zinc-blende ZnSe, palladium interstitial defect (Pd_i)
functional: DD-RSH-CAM
remark: a lower state may be missing; this method missed its lab check on levels
E_ZPL (electron capture, initial charge +1): 1.78 eV
Franck–Condon shift for electron capture at charge +1: 0.45 eV
mean energy of the phonons coupled to electron capture by a center of charge +1: 20 meV
classical barrier for nonradiative electron capture in the +1 charge state: 0.99 eV
emission peak energy for radiative electron capture in charge state +1: 1.33 eV
PL FWHM (300 K, electron capture, initial charge +1): 0.37 eV

cubic ordered Ga0.75Al0.25P (P-43m), antimony at the aluminum position (Sb_Al), alloy with ordered site occupancies
functional: HSE06
zero-phonon line for hole capture in charge state +1: 1.23 eV
reorganization energy for hole capture by the q = +1 defect: 0.27 eV
⟨ħω⟩ (h⁺ capture, initial q = +1): 37 meV
S (Huang–Rhys, lower bound) for h⁺ capture at q = +1: 7.4
classical barrier height Eb for nonradiative h⁺ capture at q = +1: 0.83 eV
luminescence band maximum for radiative capture of a hole by the defect with charge +1: 0.96 eV

tetragonal ordered AlSb0.5As0.5 (P-4m2), manganese at the aluminum position (Mn_Al), alloy with ordered site occupancies
functional: DD-RSH-CAM
remark: this method missed its lab check on levels
E_ZPL (electron capture, initial charge 0): 1.03 eV
Franck–Condon shift for electron capture at charge 0: 0.20 eV
mean energy of the phonons coupled to electron capture by a center of charge 0: 35 meV
HR factor S, lower limit (e⁻ capture, charge state 0): 5.7
classical barrier for nonradiative electron capture in the 0 charge state: 0.88 eV
emission peak energy for radiative electron capture in charge state 0: 0.83 eV

Si2CN4 (Aea2), Ta on Si's site
functional: DD-RSH-CAM
remark: this method missed its lab check on levels
zero-phonon line for hole capture in charge state 0: 4.04 eV
reorganization energy for hole capture by the q = 0 defect: 0.98 eV
⟨ħω⟩ (h⁺ capture, initial q = 0): 111 meV
classical barrier height Eb for nonradiative h⁺ capture at q = 0: 2.38 eV
luminescence band maximum for radiative capture of a hole by the defect with charge 0: 3.06 eV
free-to-bound emission linewidth at 300 K (hole capture in charge state 0): 0.79 eV